Simulation summary

crystal & symmetry & case & functional & remark & result \\
\hline
V$_3$Hg & Pm-3n & - & LDA+SOC & - & net magnetization 0.2 μ_B/atom \\
Tl$_2$MgGeS$_4$ & I-42m & - & GW (G0W0@HSE06) & - & calculated lowest direct band-gap energy E$_{dir}$ 1.940 eV \\
WTaRh$_6$ & P-6m2 & - & r2SCAN & - & formation energy per atom -0.5 eV atom⁻¹ \\
Hf$_3$CB$_2$ & I4/mmm & - & SevenNet-l3i5 (machine-learned potential) & - & atomic volume 14 Å3/atom \\
MgZn6O7 & R3m & - & PBEsol & - & atomic volume 12 Å3/atom \\
Al$_6$PAs$_2$Sb$_3$ & P3m1 & - & r2SCAN & - & effective mass of electrons 0.24 m₀ \\
Cu$_2$HgSiS$_4$ & I-42m & - & LDA & - & direction-averaged hole mass m$_h$ (harmonic mean) 0.311 m₀ \\
Cs$_3$Rb$_2$CuSb$_2$ & R-3m & +1.5% [0001]/[11-20] shear strain & HSE06 & - & calculated lowest direct band-gap energy E$_{dir}$ 1.884 eV \\
AuAl & Pnma & - & PBEsol & - & atomic volume 17 Å3/atom \\
Ga2AsSb & Cm & +3% uniaxial strain along [100], other dimensions held & PET-OMat-S (machine-learned potential) & without LO-TO splitting & highest-frequency Γ mode without LO–TO splitting 229 cm⁻¹ \\
TiRu$_2$PtAl$_2$ & Cmmm & - & PET-OMat-S (machine-learned potential) & - & atomic volume 14 Å3/atom \\
BeZn4S5 & I-4m2 & - & r2SCAN & without LO-TO splitting & highest-frequency Γ mode without LO–TO splitting 563 cm⁻¹ \\